Computed values

Formula; Case; Theory; Remark; Result
a-Si3N4 with 4.3 NH2/nm² and 4.3 NH/nm²; "reaction N-H* + Ru(cymene)(chd) → N-Ru(cymene)(chd·H)* (Ru(cymene)(chd) = (1,3-cyclohexadiene)(p-cymene)ruthenium) at a full inhibitor layer of acetic acid (bound by AcOH + NH2* → C2H3O2* + NH3; 4.3 per nm²), less one molecule per cell,, cell footprint 1.16 nm²"; r2SCAN+rVV10; "not checked against measurements; a spectator ligand has slipped on or left its metal; an unconfirmed saddle; its edge-sharing tetrahedra may be unusually reactive; one patch of a glass that a learned potential made; the slab has a lower form"; "ETS relative to the separated reactants 1.25 eV; activation barrier from the adsorbed state 2.32 eV; ΔETS = ETS(with inhibitor) − ETS(without inhibitor), best site on each surface 0.62 eV"
a-SiO2 with a surface OH coverage of 4.1 per nm²; "reaction O-[C3H9Si]* + Hf(NO3)4 → O-Hf(NO3)3* + [C3H9Si]NO3 at a full inhibitor layer of (dimethylamino)trimethylsilane (bound by SiMe3(NMe2) + H* → SiC3H9* + C2H7N; 2.8 per nm²), cell footprint 1.45 nm²"; r2SCAN+rVV10; "not checked against measurements; one patch of a glass that a learned potential made; the slab has a lower form"; "ETS relative to the separated reactants 1.14 eV; activation barrier from the adsorbed state 1.87 eV; final-state energy with products adsorbed, relative to reactants at infinite separation 0.36 eV; energy of the separated products relative to the separated reactants 0.07 eV"
bare Ru(0001) surface; "reaction [C4H9S]* + Ru(EtCp)(NC4H4) → EtCp* + [C4H9S]Ru(NC4H4) (Ru(EtCp)(NC4H4) = (ethylcyclopentadienyl)(pyrrolyl)ruthenium) at a full inhibitor layer of butanethiol (bound by BuSH → C4H9S* + ½ H2; 5.7 per nm²), less one molecule per cell,, cell footprint 1.57 nm²"; r2SCAN+rVV10; "not checked against measurements; an inhibitor lifts off the surface, over an unknown barrier; includes a rearrangement of the surface; the top may be a constrained point on the way into the layer"; ETS relative to the separated reactants 2.56 eV
bare W(110) surface; "reaction [CH3S]* + HfCp(NMe2)3 → NMe2* + [CH3S]Hf(C5H5)(NMe2)2 (HfCp(NMe2)3 = (cyclopentadienyl)tris(dimethylamido)hafnium) at a full inhibitor layer of methanethiol (bound by MeSH → CH3S* + ½ H2; 8.1 per nm²), cell footprint 1.48 nm²"; optB88-vdW//r2SCAN+rVV10; "not checked against measurements; from a constrained structure, not a true saddle"; "ETS relative to the separated reactants 4.75 eV; activation barrier from the adsorbed state 5.66 eV"
a-HfO2 with a surface OH coverage of 6.7 per nm²; "reaction O-H* + Ru(tmm)(CO)3 → O-Ru(CO)3(tmm·H)* (Ru(tmm)(CO)3 = tricarbonyl(trimethylenemethane)ruthenium) at a full inhibitor layer of trimethoxy(propyl)silane (bound by Si(nPr)(OMe)3 + H* → SiC5H13O2* + CH4O; 2.5 per nm²), cell footprint 1.19 nm²"; optB88-vdW//r2SCAN+rVV10; "not checked against measurements; from a constrained structure, not a true saddle; one patch of a glass that a learned potential made"; "ETS relative to the separated reactants 2.92 eV; activation barrier from the adsorbed state 3.59 eV; ΔETS = ETS(with inhibitor) − ETS(without inhibitor), best site on each surface 2.67 eV"
amorphous Si4O5N2; reaction Si-O + NH3 → Si-NH2 + H-O of one molecule with one Si-O bond, at one 1.61 Å bond picked as typical, with the attacked Si bonded to 3 O and 1 N, and the leaving O to 2 Si at an angle of 149° to the bond; PBE0-D3(BJ) on r2SCAN+rVV10 geometries; "barely checked against measurements; a learned potential made the glass; probably about 0.2 eV too low, to judge by coupled cluster on molecules"; "reaction barrier measured from the free molecule and the empty glass 2.64 eV; activation energy relative to the molecule's lowest-energy state next to the bond 2.39 eV"
bare (100) face of TiN; "reaction [C4H9S]* + Mo(NMe2)4 → NMe2* + [C4H9S]Mo(NMe2)3 (Mo(NMe2)4 = tetrakis(dimethylamido)molybdenum) at a full inhibitor layer of butanethiol (bound by BuSH → C4H9S* + ½ H2; 5.6 per nm²), cell footprint 1.78 nm²"; optB88-vdW//r2SCAN+rVV10; "not checked against measurements; from a constrained structure, not a true saddle; its electronic state is in doubt; the reference layer relaxed to a lower form"; "ETS relative to the separated reactants 6.69 eV; activation barrier from the adsorbed state 7.50 eV"
GaN(0001)-(2×2):H with N adatoms; "reaction Ga(CH3)3(g) + H* → Ga(CH3)2* + CH4(g) (exchange with a surface group; the molecule's C atom bonds to the surface group's H atom, and the rest of the molecule stays on the surface) at a surface N adatom, cell cross-section 1.05 nm² parallel to the surface"; HSE06-D3(BJ)//r2SCAN+rVV10; "not checked against measurements; a lower path may exist"; "ETS relative to separated reactants 0.45 eV; ΔE‡_rev (adsorbed products) 1.72 eV"
a-TiO2 with a surface OH coverage of 4.1 per nm²; "reaction [C4H10O3P]H* + HfCl4 → [C4H10O3P]HfCl3* + HCl at a full inhibitor layer of butylphosphonic acid (bound by BuPO3H2 + OH* → PC4H10O3* + H2O; 3.4 per nm²), less one molecule per cell,, cell footprint 1.46 nm²"; HSE06-D3(BJ)//r2SCAN+rVV10; "not checked against measurements; an unconfirmed saddle; one patch of a glass that a learned potential made; the reference layer relaxed to a lower form"; "ETS relative to the separated reactants -0.76 eV; activation barrier from the adsorbed state 0.68 eV"
amorphous Al2O3 with 7.2 OH per nm²; "reaction [C2H5O]* + MoCl5 → Cl* + [C2H5O]MoCl4 at a full inhibitor layer of ethanol (bound by EtOH + OH* → C2H5O* + H2O; 5.4 per nm²), 1.11 nm² cell"; rev-vdW-DF2//r2SCAN+rVV10; "not checked against measurements; from a constrained structure, not a true saddle; one patch of a glass that a learned potential made; the slab has a lower form"; "ETS relative to the separated reactants -0.34 eV; activation barrier from the adsorbed state 0.47 eV"
m-ZrO2(-111) hydroxylated with 4.5 bridging OH nm⁻²; "reaction O-[C4H12NSi]* + MoO2Cl2 → O-MoOCl2(O[C4H12NSi])* at a full inhibitor layer of bis(dimethylamino)dimethylsilane (bound by SiMe2(NMe2)2 + H* → SiC4H12N* + C2H7N; 2.3 per nm²), cell footprint 1.33 nm²"; r2SCAN+rVV10; "not checked against measurements; the reference layer relaxed to a lower form; the top may be a constrained point on the way into the layer"; ETS relative to the separated reactants 1.33 eV
non-crystalline SiC hydrogenated to 42 at.% H (cell formula Si40C44H60); reaction Si-C + H2O → Si-OH + H-C of one molecule with one Si-C bond, at one 1.91 Å bond picked for a low product, with the attacked Si bonded to 1 H and 3 C, and the leaving C to 1 H and 3 Si at angles of 101°, 103° and 131° to the bond; PBE0-D3(BJ) on r2SCAN+rVV10 geometries; "barely checked against measurements; the glass is a bond-switching model; probably about 0.2 eV too low, to judge by coupled cluster on molecules"; "reaction barrier measured from the free molecule and the empty glass 1.31 eV; activation energy relative to the molecule's lowest-energy state next to the bond 1.46 eV"